Simulation summary

r2SCAN meta-GGA predicts that germanium triphosphide (GeP3) (R-3m, no. 166) has a magnetization M of 0.00 μ_B/atom.
r2SCAN meta-GGA gives Ti2BeAlB (Pmma) a magnetization M of 0.00 μ_B/atom.